| Formula | Space group | Case | Theory | Remark | Linear birefringence (e-ray index minus o-ray index) |
|---|---|---|---|---|---|
| ordered Mg<sub>0.5</sub>Cd<sub>0.25</sub>Zn<sub>0.25</sub>Te | P-4m2, No. 115 | at 6 gigapascals | r²SCAN | doubtful: two programs disagree under PBEsol | -0.012 |